Calculated properties

compound	space group	system	theory	volumetric strain at a shear strain of 42% [%]	volumetric strain at a shear strain of 45.5% [%]	volumetric strain at a shear strain of 47.2% [%]
SiO2	P4_12_12	α-cristobalite structure, shear system (011)[100], remaining stresses zero	DFT (r2SCAN)	-14.4	-15.3	-15.4